Simulation summary

Ba2Mg2Zn2B3As4N3 in P-1 by r2SCAN => theoretical density 4.37 g/cm³, formation energy ΔE_cp relative to the most competing phases 49 meV atom⁻¹, atomisation energy per atom 4.52 eV/atom
Y₂Si₂O₇ in C2 by r²SCAN+rVV10 => theoretical density 4.26 g/cm³, formation energy ΔE_cp relative to the most competing phases 72 meV atom⁻¹, atomisation energy per atom 6.96 eV/atom; vs measured: Y2Si2O7 (phase not stated): density = 4.06 g/cm³
Al₆Zn₃MoW₂ in P2₁/m by r²SCAN+rVV10 => theoretical density 7.86 g/cm³, atomisation energy per atom 4.37 eV/atom, DOS at the Fermi level 0.06 per eV per atom
BeBa₃O₄ in R-3c by r²SCAN+rVV10 => theoretical density 5.82 g/cm³, formation energy ΔE_cp relative to the most competing phases -14 meV atom⁻¹, atomisation energy per atom 5.67 eV/atom
Y3AlBr3 in Pm-3m by r²SCAN+rVV10 => theoretical density 4.52 g/cm³, formation energy ΔE_cp relative to the most competing phases 43 meV atom⁻¹, atomisation energy per atom 4.39 eV/atom, DOS at the Fermi level 0.18 per eV per atom
Si39BC39As in P1 by r2SCAN => theoretical density 3.28 g/cm³, formation energy ΔE_cp relative to the most competing phases 37 meV atom⁻¹, atomisation energy per atom 6.36 eV/atom
Cu₂HfAs₂ in P-3m1 by r2SCAN => theoretical density 8.97 g/cm³, formation energy ΔE_cp relative to the most competing phases 4 meV atom⁻¹, atomisation energy per atom 4.49 eV/atom, DOS at the Fermi level 0.12 per eV per atom
Ni₃CoLa₈ in Pm by r²SCAN+rVV10 => theoretical density 7.11 g/cm³, formation energy ΔE_cp relative to the most competing phases 10 meV atom⁻¹, atomisation energy per atom 4.62 eV/atom, DOS at the Fermi level 0.91 per eV per atom
LiAl5Sb4Te2 in C2 by r²SCAN+rVV10 => theoretical density 4.18 g/cm³
NiZnLa₂O₆ in P2₁/c by r²SCAN+U => theoretical density 7.18 g/cm³, formation energy ΔE_cp relative to the most competing phases 2 meV atom⁻¹
double perovskite OsCaBa₂O₆ by PBEsol => theoretical density 6.97 g/cm³, DOS at the Fermi level 0.53 per eV per atom
Al₆Os in Cmcm by r2SCAN => theoretical density 5.36 g/cm³, formation energy ΔE_cp relative to the most competing phases 7 meV atom⁻¹, atomisation energy per atom 4.53 eV/atom, DOS at the Fermi level 0.25 per eV per atom
Hg₃As₂Se₆ in I-43m by r²SCAN+rVV10 => theoretical density 6.16 g/cm³, formation energy ΔE_cp relative to the most competing phases 23 meV atom⁻¹, atomisation energy per atom 2.40 eV/atom
Ga₄ZnCo₂Ge in Cmm2 by r²SCAN+rVV10 => theoretical density 7.40 g/cm³, atomisation energy per atom 3.61 eV/atom, DOS at the Fermi level 0.216 per eV per atom
KCuS in Cmcm by r²SCAN+rVV10 => theoretical density 2.82 g/cm³, atomisation energy per atom 3.56 eV/atom
TiYSi in P4/nmm by r2SCAN => theoretical density 4.41 g/cm³, formation energy ΔE_cp relative to the most competing phases -36 meV atom⁻¹, atomisation energy per atom 5.23 eV/atom, DOS at the Fermi level 0.40 per eV per atom
Nb₆TiSe₁₃ in P2₁/m by r²SCAN+rVV10 => theoretical density 6.28 g/cm³, formation energy ΔE_cp relative to the most competing phases 16 meV atom⁻¹, atomisation energy per atom 5.10 eV/atom, DOS at the Fermi level 0.23 per eV per atom
PdCd₇Hg₈O₁₆ in P-1, spin-unpolarized by HSE06 => theoretical density 8.66 g/cm³
Ca₃Ba₂Si₂N₆ in P-1 by r2SCAN => theoretical density 4.24 g/cm³, formation energy ΔE_cp relative to the most competing phases 43 meV atom⁻¹, atomisation energy per atom 4.95 eV/atom
LaB₂C in Pbam by r2SCAN => theoretical density 5.81 g/cm³, formation energy ΔE_cp relative to the most competing phases 77 meV atom⁻¹, atomisation energy per atom 6.45 eV/atom, DOS at the Fermi level 0.20 per eV per atom
Ga₄ZnPtIr₅Mg in Imm2 by r2SCAN => theoretical density 15.14 g/cm³, formation energy ΔE_cp relative to the most competing phases 27 meV atom⁻¹, atomisation energy per atom 5.17 eV/atom, DOS at the Fermi level 0.16 per eV per atom
IrBaSb₂ in Cmcm by r²SCAN+rVV10 => theoretical density 8.78 g/cm³, formation energy ΔE_cp relative to the most competing phases -2 meV atom⁻¹, atomisation energy per atom 4.61 eV/atom, DOS at the Fermi level 0.38 per eV per atom
OsMg₂Ca₄O₄ in I4/mmm by r²SCAN+rVV10 => theoretical density 4.84 g/cm³, formation energy ΔE_cp relative to the most competing phases 124 meV atom⁻¹, atomisation energy per atom 5.23 eV/atom, DOS at the Fermi level 0.17 per eV per atom
NbTi₅C₄ in C2/m by r2SCAN => theoretical density 5.13 g/cm³, formation energy ΔE_cp relative to the most competing phases 75 meV atom⁻¹, atomisation energy per atom 6.83 eV/atom, DOS at the Fermi level 0.58 per eV per atom